Simulation summary

Task: estimate the r2SCAN with HSE06 band edges result for a manganese dopant on an aluminum site (Mn<sub>Al</sub>) in beta-silver aluminium oxide (remark: further charges may be stable).
Answer: ε(+1/+2) − E<sub>v</sub> 0.75 eV and donor ionization energy (0/+1) 0.76 eV

Task: estimate the DFT-HSE06 result for a lanthanum antisite on the copper site (La<sub>Cu</sub>) in LaCuSe<sub>2</sub> (space group #14).
Answer: ε(+1/+2) − E<sub>v</sub> 1.36 eV and E<sub>c</sub> − ε(+1/+2) 0.36 eV

Q: What does DFT-HSE06 give for the arsenic self-interstitial (As<sub>i</sub>) in Ca<sub>3</sub>In<sub>2</sub>As<sub>4</sub> (space group #58)?
A: The ε(-1/+1) − E<sub>v</sub> is 0.36 eV and the E<sub>c</sub> − ε(-1/+1) is 0.52 eV.

Q: What does r2SCAN with HSE06 band edges give for Ni on Zr's site in La4Zr3O12 (space group P1) (site 1a at 0.84 0.7 0.46)?
A: The ε(+3/+4) − E<sub>v</sub> is 0.59 eV.

Q: What does DFT-HSE06 give for interstitial Si in SiAs4Se8 (space group F-43m) (remark: further charges may be stable)?
A: The ε(+2/+4) − E<sub>v</sub> is 0.55 eV, the E<sub>c</sub> − ε(+2/+4) is 0.48 eV, the ε(+1/+2) − E<sub>v</sub> is 1.01 eV, the E<sub>c</sub> − ε(+1/+2) is 0.02 eV, the ε(0/+1) − E<sub>v</sub> is 1.03 eV and the donor ionization energy (0/+1) is 0.00 eV.

Task: estimate the r2SCAN with HSE06 band edges result for Gd on Hf's site in monoclinic HfO2 (space group P21/c) (remark: 4f levels left out).
Answer: acceptor ionization energy (-1/0) 0.73 eV

Q: What does r2SCAN with HSE06 band edges give for a tungsten antisite on the yttrium site (W<sub>Y</sub>) in yttrium oxytungstate (space group #19) (on the 4a site, fractional coordinates 0.02, 0.1, 0.47)?
A: The acceptor ionization energy (-1/0) is 4.31 eV, the E<sub>c</sub> − ε(-1/0) is 0.68 eV, the ε(-2/-1) − E<sub>v</sub> is 4.37 eV, the E<sub>c</sub> − ε(-2/-1) is 0.62 eV, the ε(-3/-2) − E<sub>v</sub> is 4.55 eV and the E<sub>c</sub> − ε(-3/-2) is 0.43 eV.

Task: estimate the DFT-HSE06 result for an oxygen vacancy (V<sub>O</sub>) in Ba<sub>4</sub>O<sub>3</sub> (space group #215).
Answer: acceptor ionization energy (-1/0) 0.37 eV and E<sub>c</sub> − ε(-1/0) 0.08 eV

Q: What does DFT-HSE06 give for a fluorine dopant on a sulfur site (F<sub>S</sub>) in 3R-moly disulfide (space group #160) (on the 3a site, fractional coordinates 0, 0, 0.42)?
A: The ε(0/+1) − E<sub>v</sub> is 0.51 eV and the donor ionization energy (0/+1) is 0.77 eV.

Q: What does DD-RSH-CAM give for O vacancy in α-SrSiO3 (space group C2/c) (site 8f at 0.22 0.41 0.38) (remark: further charges may be stable)?
A: The ε(+1/+2) − E<sub>v</sub> is 3.75 eV and the E<sub>c</sub> − ε(+1/+2) is 5.18 eV.

Task: estimate the DFT-HSE06 result for a copper antisite on the indium site (Cu<sub>In</sub>) in chalcopyrite copper indium selenide (space group #122).
Answer: ε(-2/-1) − E<sub>v</sub> 0.67 eV and E<sub>c</sub> − ε(-2/-1) 0.18 eV

Q: What does DFT-HSE06 give for a silicon dopant on an oxygen site (Si<sub>O</sub>) in O<sub>0.5714</sub>In<sub>0.1429</sub>Ga<sub>0.1429</sub>Zn<sub>0.1429</sub> glass (avg. over sites) (remark: this method failed its lab check; a learned potential made the glass; only 1 of 6 sites gave a value)?
A: The acceptor ionization energy (-1/0) is 3.72 eV and the E<sub>c</sub> − ε(-1/0) is -1.02 eV.